First-principles data

[rev-vdW-DF2] TiTe3 (space group P21/m): V/N = 26.9 Å3/atom
[r²SCAN+rVV10] PbVO₃Cl (space group Pca2₁): theoretical density = 6.26 g/cm³, ΔE vs. competing phases = 38 meV atom⁻¹, cohesive energy E_c = 5.08 eV/atom
[r2SCAN meta-GGA] Co2TlAs2 (space group I4/mmm): net spin moment = 0.00 Bohr magnetons per atom
[r²SCAN+rVV10] (001)-oriented YbPt₂Pb surface (space group Pmma): surface energy = 0.66 J/m2
[r2SCAN meta-GGA] half-Heusler MgPtSb: theoretical density = 9.09 g/cm³, ΔE vs. competing phases = -101 meV atom⁻¹, cohesive energy E_c = 4.10 eV/atom, electronic density of states at the Fermi level N(E_F) = 0.40 per eV per atom
[VASP (PBEsol)] Ca-doped InP (1.5×10¹⁴ cm⁻³) under +0.6% strain (remark: the next with an even envelope): energy gap to the next level = 19.1 meV
[r2SCAN meta-GGA] CsBi2F7 (space group Pmmn): formation energy per atom = -2.70 eV/atom
[r2SCAN meta-GGA] CsAgCu2S2 (space group C2/m): V/N = 28.7 Å3/atom